First-principles data

We ran DFT (r2SCAN) on tetragonal Au3Ca5 (I4/mcm, #140) and found that its heat of formation is -0.71 eV per atom. We ran DFT (r2SCAN) on orthorhombic FeMnGd2C4 (Pmm2, #25) and found that its heat of formation is -0.28 eV per atom. We ran r2SCAN+rVV10 on rhombohedral Ca2AsBr (R-3m, #166) and found that its heat of formation is -1.80 eV per atom. When cubic PdOsTi2 (Pm-3m, #221) is calculated with DFT-PBE, the heat of formation is -0.57 eV per atom. When trigonal potassium hexachloroniobate(V) (KNbCl6) (P312, #149) is calculated with r2SCAN+rVV10, the heat of formation is -1.75 eV per atom. We ran vdW-DF3-opt2 on trigonal AgDyS2 (P-3m1, #164) and found that its heat of formation is -1.37 eV per atom. We ran DFT (r2SCAN) on tetragonal Os2HfSi2 (I4/mmm, #139) and found that its heat of formation is -0.60 eV per atom. We ran r2SCAN+U+rVV10 on tetragonal cesium trichlorochromate(II) (CsCrCl3) (I4/mcm, #140) and found that its heat of formation is -1.79 eV per atom. We ran r2SCAN+U on MgGaCrO4 (P-4m2) and found that its heat of formation is -2.54 eV per atom. We ran DFT-PBE on orthorhombic Sn4CaCs2 (Cmcm, #63) and found that its heat of formation is -0.32 eV per atom. We ran DFT (r2SCAN) on PbRhO3 (Fd-3m) (no spin) and found that its heat of formation is -1.00 eV per atom. When Cr2MnP (I-42m) is calculated with DFT-PBE, the heat of formation is -0.34 eV per atom. When triclinic ReAu2Br6 (P-1, #2) is calculated with r2SCAN+rVV10, the heat of formation is -0.20 eV per atom. We ran DFT (r2SCAN) on monoclinic niobium(V) fluoride (NbF5) (C2/c, #15) and found that its heat of formation is -3.34 eV per atom. When NbF5 (C2/m) is measured, the formation enthalpy is -1813.8 kJ/mol (298 K). When monoclinic NaLi4MgBO9C2 (Pm, #6) (spin-restricted) is calculated with hybrid DFT (HSE06), the heat of formation is -2.12 eV per atom. When triclinic AuPb2I7 (P-1, #2) is calculated with r2SCAN+rVV10, the heat of formation is -0.46 eV per atom. We ran DFT (r2SCAN) on tetragonal AlPtRh4Mn2B2 (P4/mbm, #127) (spin-restricted) and found that its heat of formation is -0.10 eV per atom. We ran r2SCAN+rVV10 on rock-salt silver monochloride and found that its heat of formation is -0.67 eV per atom. In experiments on AgCl (Fm-3m), the formation enthalpy is -127.07 kJ/mol (298.15 K). We ran PBE0 on cubic FeKRb2F6 and found that its heat of formation is -2.88 eV per atom. We ran DFT (r2SCAN) on LiTaN2 (P-3m1) and found that its heat of formation is -1.13 eV per atom. We ran DFT (r2SCAN) on EuNiSi (I41md) and found that its heat of formation is -0.56 eV per atom. We ran hybrid DFT (HSE06) on LuAcO3 (I4/mcm) and found that its heat of formation is -3.50 eV per atom. We ran PBE+U on inverse spinel Mn2FeO4 (Imma) and found that its heat of formation is -1.89 eV per atom. We ran DFT (r2SCAN) on cubic CuRuSc2 (Fm-3m, #225) and found that its heat of formation is -0.47 eV per atom. When NaMn2AsS (P4mm) is calculated with DFT (r2SCAN), the heat of formation is -0.85 eV per atom. When trigonal Cr2AuLiO4 (P-3m1, #164) is calculated with r2SCAN+U, the heat of formation is -1.99 eV per atom. When monoclinic Ni8Cs9O17 (C2/m, #12) is calculated with DFT (r2SCAN), the heat of formation is -1.29 eV per atom. When rhombohedral Al3IrZr2 (R-3m, #166) is calculated with DFT (r2SCAN), the heat of formation is -0.83 eV per atom. When orthorhombic dicopper sulfide (Cu2S) (Cmcm, #63) is calculated with DFT (r2SCAN), the heat of formation is -0.20 eV per atom. As measured, Cu2S (chalcocite, P21/c) has a formation enthalpy of -79.5 kJ/mol (298.15 K). When monoclinic SnMgNa2S4 (P2/m, #10) is calculated with r2SCAN+rVV10, the heat of formation is -1.21 eV per atom. When triclinic PSOF7 (P1, #1) (spin-restricted) is calculated with r2SCAN+D4, the heat of formation is -2.32 eV per atom. We ran r2SCAN+rVV10 on orthorhombic Cu2Cs7Cl11 (Pmm2, #25) and found that its heat of formation is -1.85 eV per atom.